{"compound": "Cd2(SO4)(OH)2", "space_group": "C2/c", "method": "r²SCAN", "hole mass along the b-axis [mₑ]": 1.4, "effective hole mass along a direction 8° from the a axis [mₑ]": 1.8, "hole effective mass m_h* at 8° from the (001) normal [mₑ]": 2.7}
{"compound": "KNaMg2P2", "space_group": "P4mm", "method": "r²SCAN", "hole effective mass in the ab plane [mₑ]": 0.64}